Computed values

| Compound | System | Functional | Remark | Result |
|---|---|---|---|---|
| WF₆ adsorbed at the bare (-111) face of monoclinic HfO₂ | coverage 0.76 × 10¹⁴ cm⁻², molecular state | r2SCAN+rVV10 | at best metastable, as a reacted form is lower in r2SCAN+rVV10 | deformation energy of the surface 1.97 eV; E(adsorbate in adsorbed geometry) − E(relaxed free adsorbate) 4.06 eV; interaction energy between the deformed adsorbate and the deformed surface -8.73 eV; nonlocal vdW term of the adsorption energy -0.47 eV |
| AsMe3 adsorbed on α-cristobalite SiO2(101) with 4.9 single silanols per nm² | coverage 0.61 × 10¹⁴ cm⁻², molecular state | r2SCAN+rVV10 | - | deformation energy of the surface 0.11 eV; E(adsorbate in adsorbed geometry) − E(relaxed free adsorbate) 0.03 eV; interaction energy between the deformed adsorbate and the deformed surface -0.71 eV; nonlocal vdW term of the adsorption energy -0.24 eV |
| MoOCl₄/α-Al₂O₃(0001) adsorption system, fluorinated surface with 15.3 bridging fluorine atoms/nm² | coverage 0.73 × 10¹⁴ cm⁻², molecular state | r2SCAN+rVV10 | - | deformation energy of the surface 0.00 eV; E(adsorbate in adsorbed geometry) − E(relaxed free adsorbate) 0.00 eV; interaction energy between the deformed adsorbate and the deformed surface -0.46 eV; nonlocal vdW term of the adsorption energy -0.36 eV; zero-point energy change upon adsorption (ΔZPE) 0.01 eV; maximum adsorbate vibrational wavenumber (harmonic approximation) 1055 cm⁻¹ |
| SOCl₂ on the 2×1 reconstructed Si(100) surface terminated by one Cl per dimer atom | coverage 0.85 × 10¹⁴ cm⁻², molecular state | r2SCAN+rVV10 | at best metastable, as a reacted form is lower in r2SCAN+rVV10 | deformation energy of the surface 0.00 eV; E(adsorbate in adsorbed geometry) − E(relaxed free adsorbate) 0.00 eV; interaction energy between the deformed adsorbate and the deformed surface -0.30 eV; nonlocal vdW term of the adsorption energy -0.19 eV; zero-point energy change upon adsorption (ΔZPE) 0.01 eV; maximum adsorbate vibrational wavenumber (harmonic approximation) 1263 cm⁻¹ |
| pyrrole adsorbed on TiN(111), with a full layer of O in the places of the next N, and H on one O in three | coverage 1.08 per nm², intact | r2SCAN+rVV10 | an idealized termination | deformation energy of the surface 0.03 eV; E(adsorbate in adsorbed geometry) − E(relaxed free adsorbate) 0.04 eV; interaction energy between the deformed adsorbate and the deformed surface -0.74 eV; nonlocal vdW term of the adsorption energy -0.30 eV |